Computed values

[r²SCAN] hexagonal NbFeB (P6̄2m): density = 7.95 g/cm³, energy relative to competing phases = 60 meV/atom, E_coh = 6.25 eV/atom, D(EF) = 0.40 per eV per atom